Simulation summary

crystal	symmetry	system	functional	remark	surface energy σ [J/m^2]
InZnNO(100)	Pca2₁, no. 29	thickness t = 11.7 Å	SOGGA	doubtful: it includes the strain energy of another functional's geometry	1.16
double perovskite OsYBa₂O₆(110)	-	thickness t = 11.8 Å	HSE06 hybrid DFT	not the ground state; doubtful: it includes the strain energy of another functional's geometry	1.46
Al₅Cu₃NiCo(110)	P4mm, no. 99	thickness t = 6.2 Å	PET-OMat-S (machine-learned potential)	-	1.28
CuNaBrI(11-20)	P3m1, no. 156	thickness t = 6.5 Å	PET-OMAD-S (machine-learned potential)	-	0.08
ordered Ta₃W₀.₅Mo₀.₅(100)	I4/mmm, no. 139	thickness t = 9.1 Å	SevenNet-l3i5 (machine-learned potential)	-	1.96
Hf4ZnInC2	P-6m2	(11-20) surface, 4.9 Å film	HSE06 hybrid DFT	doubtful: it includes the strain energy of another functional's geometry	2.31
RuSbAs(010)	P2₁/c, no. 14	thickness t = 9.6 Å	DFT (PBEsol)	-	1.43
MoNb₄(110)	I4/m, no. 87	thickness t = 5.1 Å	DFT (PBEsol)	-	2.77
CuAuSr₂(100)	P2₁/m, no. 11	thickness t = 11.5 Å	DFT (PBEsol)	-	0.60
In₄CuNi(101)	P4/mmm, no. 123	thickness t = 10.7 Å	r2SCAN meta-GGA	-	0.93
RhNbO4	P2/c	(010) surface, 5.7 Å film	BEEF-vdW	doubtful: it includes the strain energy of another functional's geometry	1.27
CoBaSi₂(100)	Pmmn, no. 59	thickness t = 7.7 Å	DFT (PBEsol)	-	1.21